Calculated properties

Within r2SCAN, a neutral Hf-on-Pd antisite (site 2 of 3) in HfPd5In4 in P4/mmm (40-atom cell) is found to have an average outward relaxation of the first-neighbor shell around the defect of 0.045 Å and a max. displacement of host atoms of 0.164 Å.